r2SCAN gives trigonal Mg₈AlO (P3̄m1, no. 164) a density of 2.07 g/cm³, an energy above competing phases of 120 meV/atom, a cohesive energy of 2.49 eV/atom and a states at Fermi level of 0.32 per eV per atom.
r2SCAN gives cubic Li₂CuSn (F4̄3m, no. 216) a density of 5.32 g/cm³, an energy above competing phases of -11 meV/atom, a cohesive energy of 2.91 eV/atom and a states at Fermi level of 0.25 per eV per atom.
r2SCAN gives trigonal YZr₂N₃ (P3̄m1, no. 164) a density of 6.79 g/cm³, an energy above competing phases of 10 meV/atom, a cohesive energy of 6.94 eV/atom and a states at Fermi level of 0.26 per eV per atom.
r2SCAN gives CsRbHfWB2O9 (Cc) a density of 4.45 g/cm³, an energy above competing phases of 32 meV/atom and a cohesive energy of 6.30 eV/atom.
r²SCAN+rVV10 predicts that tetragonal K₂(NO₃)(N₃) (P4̄2₁m, no. 113) has a density of 2.26 g/cm³, an energy above competing phases of 80 meV/atom and a cohesive energy of 4.00 eV/atom.
r2SCAN gives tetragonal NiPt₄S₅ (P4₂/mmc, no. 131) a density of 9.18 g/cm³, an energy above competing phases of 21 meV/atom and a cohesive energy of 4.73 eV/atom.
r2SCAN gives cubic Sm₃Pd₈Sb₄ (Fm3̄m, no. 225) a density of 10.12 g/cm³, an energy above competing phases of 21 meV/atom and a states at Fermi level of 0.62 per eV per atom.
r2SCAN gives hexagonal LiTiS₂ (P6₃/mmc, no. 194) a density of 3.09 g/cm³ and a cohesive energy of 4.64 eV/atom.
r2SCAN gives CuAgP4 (P21/c) a density of 4.71 g/cm³, an energy above competing phases of 25 meV/atom and a cohesive energy of 3.48 eV/atom.
r2SCAN predicts that orthorhombic ZrSnO₄ (Cmmm, no. 65) has a density of 6.06 g/cm³, an energy above competing phases of 38 meV/atom and a cohesive energy of 6.15 eV/atom.
PBEsol gives orthorhombic W₂MoReC₄ (Amm2, no. 38) a density of 14.31 g/cm³, an energy above competing phases of 6 meV/atom and a states at Fermi level of 0.19 per eV per atom.
r²SCAN+rVV10 predicts that K3CuO2F2 (Immm) has a density of 3.05 g/cm³, an energy above competing phases of 37 meV/atom and a cohesive energy of 3.82 eV/atom.